DFT results

formula	symmetry	case	theory	remark	result
Ta	P4<sub>2</sub>/mnm	diffusion of interstitial cobalt	r2SCAN	-	Bader charge on Co at the saddle point -1.39 e; magnetic moment of Co at the transition state 0.0 μB; saddle-point relaxation volume 14.9 Å³; d<sub>min</sub>(Co-Ta) at the TS 2.22 Å
Si<sub>0.5</sub>Ge<sub>0.5</sub>(100)(2×1) with one Cl per dimer atom	-	etch step (*Si)2(*SiCl)GeCl → the surface without it + GeCl2(g) (GeCl2 leaving, with its neighbour's Cl), one Ge at the site coordinated before the step to Cl at 2.16 Å and Si at 2.40, 2.41 and 2.46 Å, 1.22 nm² simulation cell	r²SCAN+rVV10	this method missed its lab check on desorption; for the first to leave a perfect terrace; one random arrangement of the alloy; other bonds change too	ΔE to the separated products 4.58 eV
precursor complex in the gas-phase ligand metathesis of GaF<sub>3</sub> with AlH(CH<sub>3</sub>)<sub>2</sub> giving GaHF<sub>2</sub> and Al(CH<sub>3</sub>)<sub>2</sub>F	-	multiplicity = 1	r²SCAN-D4//ωB97X-D3(BJ)	not checked against measurements	H(298 K) − ΣH(free reactants, 298 K) -198.4 kJ/mol
gas-phase DI process e⁻ + P(OH)<sub>3</sub> → 2e⁻ + P(OH)<sub>2</sub>⁺ + OH	-	-	CCSD(T)//ωB97X-D3(BJ)	not checked against measurements	thermochemical threshold at 0 K 11.63 eV
amorphous In-Zn oxide (In:Zn = 5:1)	-	In atom (neighbours O at 2.03, 2.09, 2.10, 2.13 and 2.32 Å; nearest metal In at 3.10 Å; 2.57 Å from the defect) at interstitial H (charge +1; as a hydroxyl; nearest metals In at 2.6 Å, In at 2.7 Å, In at 2.9 Å, In at 3.0 Å and In at 3.2 Å)	r²SCAN ΔSCF	not checked against measurements; a learned potential made the glass; without the cell's charged background, about 0.2 eV higher per unit of positive charge	XPS chemical shift ΔE<sub>b</sub> of the In 3d level relative to its mean in the defect-free film 0.22 eV
subsurface interstitial O under the W(110) surface	-	1.8 O atoms/nm², most stable site 2.15 to 4.3 Å deep	r²SCAN+rVV10 on rescaled rev-vdW-DF2 geometries	the same calculation in rev-vdW-DF2 missed its lab check on pure metals	O absorption energy relative to H<sub>2</sub>O(g) − H<sub>2</sub>(g) (negative if exothermic) 3.07 eV; energy with respect to surface-adsorbed O 5.08 eV
Sc_Al antisite 2.5 Å below the Al/Sc-terminated Al<sub>3</sub>Sc(111) surface	-	-	r²SCAN+rVV10 on rescaled rev-vdW-DF2 geometries	the same calculation in rev-vdW-DF2 missed its lab check on pure metals	E<sub>f</sub>(Sc_Al) with respect to solid Sc and Al 0.71 eV; segregation energy relative to the equivalent site 4.9 Å below the surface (negative if this site is favored) -0.12 eV
O_i in the Ru(0001)/a-SiO<sub>2</sub>/Ru(0001) stack with 1.1 excess O per nm²	-	1.2 angstrom from the electrode's outer atomic plane at interface no. 1, 10.5×10¹³ per square centimetre	HSE06	one site in one model; only metastable here; run without spin	Bader electron transfer from the defect to the electrode -0.87; nearest-neighbour distance of the O atom (O–Ru) 2.01 Å; charge state of the O atom by Bader charge partitioning -0.89 e
fcc Ni	-	vacancy–aluminum complex (v<sub>Ni</sub>–Al<sub>Ni</sub>), in the lowest-energy configuration along its migration path	PBEsol	a rival form or path lies close; the same calculation in RPBE missed its lab check	defect relaxation volume -1.8 Å³
Ag	Fm-3m	freestanding (111) thin film (t = 4.98 nm), 21 monolayers	PBEsol on rescaled r²SCAN geometries	not checked against measurements	energy per atom relative to the bulk crystal at 0 K 0.042 eV/atom; (E − E<sub>bulk</sub>)/A at 0 K (A the nominal surface area) 0.99 J/m²
F atom loss on electron ionization of gas-phase GeH<sub>2</sub>F (giving the loosely bound complex GeH<sub>2</sub>⁺ and 2e⁻)	-	-	B2GP-PLYP-D3(BJ)//ωB97X-D3(BJ)	not checked against measurements	thermochemical threshold at 0 K 12.98 eV
the reaction chain-C6* → 2 CCC* on Ru(0001)	-	chain-C6: a chain of bare carbon atoms	rev-vdW-DF2	this method missed its lab check	barrier height from the adsorbed reactant to the transition state 1.22 eV
diamond cubic Si	Fd-3m	Mo on Si's site, in its lowest form at each charge	HSE06	-	diagonal component of the isotropic elastic dipole tensor, P<sub>11</sub> = P<sub>22</sub> = P<sub>33</sub> (charge state 0, positive for lattice expansion) 3.7 eV
amorphous Ga-Zn-O with Ga:Zn = 5:1	-	Zn atom (bonded to 4 O; 3.50 Å from the defect) at interstitial H (charge +1; as a hydroxyl; nearest metals Ga at 2.5 Å, Zn at 2.6 Å, Ga at 2.8 Å, Ga at 3.4 Å and Zn at 3.5 Å)	r2SCAN	such values missed their lab check; a learned potential made the glass; includes a lasting rearrangement of the glass	nuclear quadrupole coupling constant C_Q of ⁶⁷Zn 22.5 MHz; EFG asymmetry parameter η 0.88
N(CH<sub>3</sub>)<sub>2</sub>* → CH<sub>3</sub>NCH<sub>2</sub>* + H* on the Si-terminated Mo<sub>3</sub>Si(110) surface	-	-	optB88-vdW//rev-vdW-DF2	not checked against measurements	reaction energy for separately adsorbed reactants and products 0.44 eV
h-BN-like AlN with 8.33% B substitution on the cation sublattice, layers constrained to be planar	-	film constrained in plane to the (0001) net of the wurtzite phase, equibiaxial strain 0%, alloy modeled by one Al<sub>44</sub>B<sub>4</sub>N<sub>48</sub> SQS	HSE06 on r²SCAN+rVV10 geometries	not checked against measurements	total energy relative to the wurtzite-structure film 395.6 meV per formula unit
Ge	Fd-3m	Sb on Ge's site at the extrinsic stacking fault on (111), charge 0, with its carrier, as in a heavily doped crystal, relative to its site in the bulk	HSE06 on r²SCAN geometries (VASP)	not checked against measurements; the cell has little or no gap	site energy ΔE in a cubic (ABC) stacking environment, 1.2 Å from the central plane of the planar defect -0.018 eV; E<sub>seg</sub> (hexagonal stacking, 2.0 Å from the fault midplane) -0.042 eV; E<sub>seg</sub> (hexagonal stacking, 4.5 Å from the fault midplane) -0.048 eV
the gas-phase dissociation RhH(CO)2 → RhH(CO) + CO	-	-	B2GP-PLYP-D3(BJ)//ωB97X-D3(BJ)	not checked against measurements	BDE(0 K) 1.71 eV
InGaZnO4	P2/m	Si on Ga's site next to Zn on Ga's site, with its cations ordered, in its lowest form at each charge	r2SCAN	not checked against measurements	lowest eigenvalue of the elastic dipole tensor in charge state 0 (positive for lattice expansion) -3.3 eV; middle principal value of the elastic dipole tensor P<sub>ij</sub> at q = 0 (positive = expands the crystal) -2.2 eV; highest principal component of the elastic dipole tensor, P<sub>max</sub> (charge state 0, positive for expansion of the host) 2.8 eV
clean NiAl(110) slab	-	Mo atom (bonded to 5 Cl, and to Ni of the surface) of intact adsorbed MoCl5, θ = 1.08 nm⁻²	r²SCAN ΔSCF on r²SCAN+rVV10 geometries	not checked against measurements; may be in another magnetic state; about the mean of a spin-split line; less sure for a transition metal in a compound	vacuum-referenced Mo 3d5/2 binding-energy shift from Mo bonded to 6 C in gas-phase molybdenum hexacarbonyl (using the adsorbate-free surface's work function) -2.16 eV; initial-state part of the Mo 3d5/2 shift (relative to Mo bonded to 6 C in gaseous hexacarbonylmolybdenum, after adding the adsorbate-free surface's work function) 1.47 eV; final-state (screening) part of the Mo 3d5/2 shift (relative to Mo bonded to 6 C in gaseous hexacarbonylmolybdenum, after adding the adsorbate-free surface's work function) -3.63 eV
amorphous SiO2 with 4.1 OH per nm²	-	band of the antisymmetric deformation of CH3 bonded to C (mixed with the scissor of CH2 bonded to C and N; antisymmetric deformation of CH3 bonded to N; 7 modes per cell) at the reacting site before the step O-H* + O-Hf(NEtMe)3* → (O)2Hf(NEtMe)2* + HNEtMe (earlier: Hf(NEtMe)4 binds at O-H and loses NEtMe as HNEtMe), 1.5 nm² cell	r²SCAN+rVV10	such values missed their lab check in r2SCAN+rVV10; one small patch, and a learned potential made the glass	harmonic vibrational frequency (intensity-weighted average) 1479 cm⁻¹; harmonic freq. (deuterated, H → D) 1064 cm⁻¹
CaF2	Fm-3m	P on F's site	r²SCAN with HSE06 band edges	the carriers may be the host's own; a charge may not be stable	highest stable defect charge state 6 e
zinc-blende GaAs	F-43m	vacancy of As next to a vacancy of Ga, charge -1, spin 1/2, about Cs symmetry, nucleus: Ga with 3 As at 2.40 to 2.41 Å, 4.24 Å from the atom with the most spin, mean of 2 alike	DD-PBE0 on HSE06 geometries	this charge is never the stable one	Voronoi atomic spin population ρ 0.093 electrons
ZrCuSn	Pnma	r2SCAN structure, axes b < a < c	PBEsol	-	⟨v<sub>F</sub>⟩ 4.07 ×10⁵ m/s